rev-vdW-DF2 gives the rhodium silicide Rh3Si2 (C2/m, No. 12) a density of states within about 0.4 eV of the Fermi level of 0.265 states/eV per atom. ωB97X gives Rb5CuSbAs (R3m, No. 160) a theoretical smallest direct gap of 5.110 eV. SCAN gives Ba2AuAlO4 (P4/mmm) a median energy of the optical transitions of 7.781 eV. OFR2 predicts that WNi3 intermetallic (Pm-3m, No. 221) has a net magnetic moment of 0.4 μB per atom. vdW-DF-cx predicts that CaCu intermetallic (Cmcm, No. 63) has a density of states within about 0.2 eV of the Fermi level of 0.528 states/eV per atom, a mean Fermi velocity of 5.543 10⁵ m/s, a Drude plasma energy (mean over directions) of 4.950 eV and a resistivity times mean free path, ρλ (mean over directions) of 13.40 10⁻¹⁶ Ω m². hybrid DFT (HSE06) predicts that the manganese osmium silicide Mn2OsSi (F-43m, No. 216) (remark: not the ground state) has a bulk modulus of 189 GPa. DFT (PBEsol) gives Mg2CaBN3 (P63/mmc, No. 194) (under biaxial strain of -0.5% in the (0001) plane) (remark: without LO-TO splitting) a highest zone-center phonon frequency of 1726 cm⁻¹. DFT (PBEsol) predicts that Pd2Ag2Zn intermetallic (I4/mmm, No. 139) has a formation energy of -0.3 eV per atom. DFT (r2SCAN) gives the hafnium zirconium nitride Hf3ZrN (Pm-3m, No. 221) a bulk modulus of 150 GPa. DFT (r2SCAN) predicts that Ba3PtN (Pm-3m) has a formation energy of -0.5 eV per atom. CHGNet 0.3.0 (machine-learned potential) predicts that molybdenum trisulphide (Imma, No. 74) (under biaxial strain of +1% in the (001) plane) has a volume of 19 Å³ per atom. DFT (PBEsol) predicts that Rb2HfCl6 (R-3) (remark: without LO-TO splitting) has a highest zone-center phonon frequency of 329 cm⁻¹. DFT (PBEsol) predicts that the cadmium mercury beryllium telluride CdHg2BeTe4 (I-4, No. 82) has a mean electron effective mass of 0.04 electron masses. HSE06+D3(BJ) predicts that TiPt2Se5Te (Cm, No. 8) has a theoretical smallest direct gap of 0.640 eV. DFT (r2SCAN) predicts that Au2Cu3AgIn2 intermetallic (C222, No. 21) has a formation energy of -0.1 eV per atom. DFT (r2SCAN) gives the zinc mercury titanium oxide ZnHgTi2O6 (R3, No. 146) (uniaxial strain ε = +1.2% along [0001]) (remark: without LO-TO splitting) a highest zone-center phonon frequency of 693 cm⁻¹. r2SCAN+rVV10 gives MnPtNi4 intermetallic (Cmmm, No. 65) (uniaxial strain ε = -0.75% along [100]) a density of states within about 0.2 eV of the Fermi level of 0.718 states/eV per atom, a spin polarisation near the Fermi level of -49.73 % and a largest spin moment on one atom of 3.785 μB. DFT-LDA gives Ga2Al2N3As (P3m1) (at 10 GPa) a theoretical band gap of 0.0 eV. DFT (r2SCAN) gives MnAu2 intermetallic (I4/mmm, No. 139) (keeping the TiAu2 lattice) (remark: without LO-TO splitting) a highest zone-center phonon frequency of 169 cm⁻¹. OFR2 predicts that Pd3Au intermetallic (I4/mmm, No. 139) has a volume of 15 Å³ per atom. DFT (PBEsol) gives ZrAgInSn intermetallic (Pmmm, No. 47) a Poisson's ratio (Hill average) of 0.318, a longitudinal speed of sound in a polycrystal of 4.204 km/s, a transverse speed of sound in a polycrystal of 2.173 km/s and an elastic Debye temperature of 265.2 K. DFT (r2SCAN) predicts that Sc4SnC2Se (P-6m2, No. 187) has a lattice constant a of 3.444 Å, a lattice constant c of 13.54 Å, a density of 4.794 g/cm³ and a mean distance to the nearest neighbour of 2.481 Å. GFN1-xTB (tight binding) gives In4P3As (P3m1, No. 156) (uniaxial strain ε = +0.8% along [0001]) a lowest optical phonon at the zone centre (negative if imaginary) of 30.03 cm⁻¹. optPBE-vdW gives LaZn2Al2 intermetallic (P4/mmm, No. 123) (remark: without LO-TO splitting) a highest zone-center phonon frequency of 281 cm⁻¹.